Q: What does PBEsol give for monoclinic Y3Sc2B3N8 (Pm, monoclinic)?
A: The volume is 13.2 Å³/atom.

Q: What does LDA give for orthorhombic ZrCuKS3 (Cmcm, orthorhombic) (under biaxial strain of +2% in the (100) plane)?
A: The hole mass (harmonic mean over directions) is 0.443 m_e, the energy relative to the unstrained cell is 6.145 meV/atom and the mean in-plane stress, positive in tension is 2.386 GPa.

Task: estimate the WC result for hexagonal LuHf (P-6m2, hexagonal) (constrained to the HfZr lattice).
Answer: calculated band gap 0.00 eV

Task: estimate the PBEsol result for an atomically thin sheet of CrGeTe3 (chromium germanium telluride).
Answer: ionization energy 4.87 eV

Task: estimate the BLYP result for rhombohedral NiO (nickel oxide) (R-3m, rhombohedral) (under biaxial strain of +1% in the (0001) plane).
Answer: net moment 0.00 μB/atom

Q: What does rigid-ion Morse (force field) give for trigonal ordered Mg0.5Zn0.5O (P3m1, trigonal) (under biaxial strain of +2% in the (0001) plane)?
A: The energy relative to the unstrained cell is 3.578 meV/atom and the mean in-plane stress, positive in tension is 2.026 GPa.

Q: What does r2SCAN give for tetragonal PbSi9 (I-4, tetragonal) ([110]–[001] shear strain: +1.8%)?
A: The hole mass (harmonic mean over directions) is 0.208 m_e, the energy relative to the unstrained cell is 1.593 meV/atom and the shear stress is 1.314 GPa.

Q: What does PBEsol give for orthorhombic Al4CoTh (Cmcm, orthorhombic)?
A: The bulk modulus is 108 GPa.